Mn₅As₄ (#215)
functional: DFT-r2SCAN
magnetic moment per atom: 1.44 μ_B/atom

VO[BO₂(OH)₂] (#2)
functional: r2SCAN+U+rVV10
magnetic moment per atom: 0.00 μ_B/atom

Mg2Cd5Zn2S9 (C2)
functional: DFT-HSE06
computed band gap: 2.84 eV

(0001)-oriented Ta₂Ga₂C surface (#194)
functional: r2SCAN+rVV10
work function φ: 4.45 eV

(111)-oriented Mn₂C surface (#58)
functional: DFT-r2SCAN
work function φ: 4.31 eV

MgVO₃ (#2)
functional: DFT-r2SCAN
D_calc: 4.10 g/cm³
energy above the lowest-energy combination of other phases: 24 meV per atom
E_coh: 5.77 eV atom⁻¹

BaMg₃(PO₄)₂(SO₄) (#147)
functional: r2SCAN+rVV10
computed smallest valence-to-conduction band separation at the same k-point: 6.30 eV

TiGeSb (#129)
functional: DFT-r2SCAN
formation enthalpy: -0.45 eV atom⁻¹

Ti₂₂WO₄₈ (#10)
functional: r2SCAN+U
D_calc: 4.40 g/cm³
energy above the lowest-energy combination of other phases: 58 meV per atom
electronic DOS g(EF): 0.16 per eV per atom

HfMoSi (#62)
functional: DFT-r2SCAN
transport spin polarization (negative if minority spins dominate): 0.00 %
lowest plasma frequency ωp along any direction: 2.77 eV
ωp (maximum over directions): 3.22 eV
ρλ product: 22.0 10⁻¹⁶ Ω m²
ρλ along the best axis: 20.2 10⁻¹⁶ Ω m²
resistivity × electron MFP, worst axis: 24.5 10⁻¹⁶ Ω m²

HgSn₄Se₄ (#12)
functional: DFT-HSE06
computed band gap: 1.01 eV

ScRu₃Al₂ (#164)
functional: DFT-r2SCAN
volume: 14.3 Å^3/atom

HgTa₂S₄ (#25)
functional: r2SCAN+rVV10
computed band gap: 0.00 eV

Sc₂In₂C (#164)
functional: r2SCAN+rVV10
volume: 19.3 Å^3/atom

MgB₂C₂ (#64)
functional: DFT-PBEsol
formation enthalpy: -0.14 eV atom⁻¹

(130)-oriented Lu₂NiSn₆ surface (#65), nonmagnetic calculation
functional: DFT-r2SCAN
work function φ: 4.37 eV